First-principles data

m-HfO₂(1̄11), clean surface, ligand transfer O* + TaF5 → O-TaF4* + F*, which hands F to a top Hf atom (originally bonded to 6 O), 1.31 nm^2 surface supercell / r2SCAN+rVV10 / r(F-Hf) at the TS, bond formed: 2.50 Å / r(Ta-O) at the TS, bond formed: 2.19 Å / r(Ta-F) at the TS, bond broken: 2.01 Å / ω_imag at the TS, lower bound on its absolute value: 71 cm⁻¹